{"formula": "dangling orbital on indium coordinated by two P and one O in the vicinity of the interface that Al2O3 forms with the In-terminated (001) surface of InP", "case": "0.5 Å into the InP from interface 1, the upper cation-terminated (001) face of InP against Al2O3, total charge +1, reaction: In-H → bare In + H in a nearby bond", "xc": "HSE", "remark": "one path at one site in one model; the bonds that change differ from those named; not checked against measurements", "transition-state total energy relative to the neutral passivated site plus a hole at the InP valence-band edge [eV]": 0.49, "E_fin relative to the neutral passivated site and a separate hole at the InP VBM [eV]": -0.25}